DFT results

With RPBE//rev-vdW-DF2, we obtain for the reaction CoCp(CO)2* → Co(cyclo[CCHCHCHCH])(CO)2* + H* on Si-terminated CoSi2(111) precovered with 2.7 N(CH3)2 per nm² (slab cell with a surface area of 1.49 nm²) a transition-state energy referenced to the vapour-phase reactant of 2.00 eV and a ΔE<sub>a</sub>,app (covered − clean), with gas-phase reference states of 0.92 eV.

Calculations on CH<sub>3</sub>CH<sub>2</sub>OH(ads) → CH<sub>3</sub>CH<sub>2</sub>O(ads) + H(ads) on MeCp-covered Rh(111) (1.9 MeCp/nm²) (slab cell with a surface area of 1.57 nm²) with rev-vdW-DF2 (remark: this method missed its lab check on clean surfaces' barriers; any barrier to entering the layer is left out) yield a transition-state energy referenced to the vapour-phase reactant of -0.02 eV.

With optB88-vdW//rev-vdW-DF2, we obtain for the surface reaction AlCl3* → AlCl2* + Cl* on aluminum-terminated RuAl(100) precovered with 11.2 CO/nm² (surface cell area 1.07 nm²) (remark: the same calculation in rev-vdW-DF2 missed its lab check on clean surfaces' barriers; the saddle has no imaginary mode on a rigid slab; the layer rearranges into a higher form than its reference, and a lower one may exist) a transition-state energy referenced to the vapour-phase reactant of 1.47 eV.

With RPBE//rev-vdW-DF2, we obtain for dissociation of adsorbed SiCl<sub>4</sub> into SiCl<sub>3</sub>* and Cl* on the Co/Si-terminated (100) surface of CoSi at a Cp precoverage of 1.9 nm⁻² (slab cell with a surface area of 1.56 nm²) (remark: any barrier to entering the layer is left out; DFT didn't follow the whole path) a transition-state energy referenced to the vapour-phase reactant of 1.00 eV.